Simulation summary

According to PBEsol+DMFT, PdB [I4₁/amd] has a theoretical band gap of 0.00 eV.

According to r2SCAN, ScIn₂B₂N₅ [R3m] has a cell volume per atom of 11.4 Å^3/atom.

According to r2SCAN, YAgRb₂F₆ [Fm3̄m] has a formation energy of -3.20 eV atom⁻¹.

At the MEAM (force field) level, Ni₅Fe₂Cr [I4/mmm] (remark: without LO-TO splitting) shows a maximum zone-center phonon frequency (no LO-TO splitting) of 286 cm⁻¹.